Within r²SCAN+rVV10, the point defect Ag_Cu in monoclinic Hf₃Cu₂Al₇ (C2/m) (1-in-6 replacement) is found to have a substitution energy E_sub of 0.76 eV.
Within MACE-MPA-0 (machine-learned potential), V substituting for Cd in CdAs2 (I4122) (1 in 16) is found to have a substitution energy E_sub of 1.22 eV.